Formula  Symmetry  Functional  Remark  Result
PtPdNi2Si2  P3m1  DFT (LDA)  -  C33 149.6 GPa; C44 57.64 GPa; Poisson's ratio ν_H in the Hill approximation 0.364; polycrystalline longitudinal elastic wave velocity v_l 4.843 km s⁻¹; isotropic aggregate V_S 2.237 km s⁻¹; Θ_D (elastic) 320.9 K
Hf2CO  R-3m  DFT-PBEsol  -  C33 345.4 GPa; C44 131.7 GPa
Zr₂VN₃  P3̄m1, No. 164  DFT-PBEsol  doubtful  C33 441.3 GPa; C44 199.5 GPa; Poisson's ratio ν_H in the Hill approximation 0.262; polycrystalline longitudinal elastic wave velocity v_l 8.264 km s⁻¹; isotropic aggregate V_S 4.691 km s⁻¹; Θ_D (elastic) 705.0 K
CaV₂As₂  P3̄m1, No. 164  DFT-PBE  -  C33 145.6 GPa; C44 45.29 GPa
LaGeSi  I4̄m2, No. 119  DFT-PBE  -  C33 101.2 GPa; C44 20.39 GPa
Ga₂AlPSb₂  P3m1, No. 156  DFT-PBEsol  -  C33 123.0 GPa; C44 29.17 GPa
BiNbO4  I41/amd  DFT-PBEsol  -  C33 239.6 GPa; C44 25.78 GPa; maximum phonon frequency at Γ (simulation cell) 865.8 cm^-1; Poisson's ratio ν_H in the Hill approximation 0.373; polycrystalline longitudinal elastic wave velocity v_l 5.069 km s⁻¹; isotropic aggregate V_S 2.281 km s⁻¹
Ge4SeS3  R3m  rev-vdW-DF2  -  C33 41.42 GPa; C44 36.81 GPa; maximum phonon frequency at Γ (simulation cell) 210.6 cm^-1; E_mix (ref. GeS and GeSe, both R3m) 7.223 meV per atom; Poisson's ratio ν_H in the Hill approximation 0.244; polycrystalline longitudinal elastic wave velocity v_l 4.172 km s⁻¹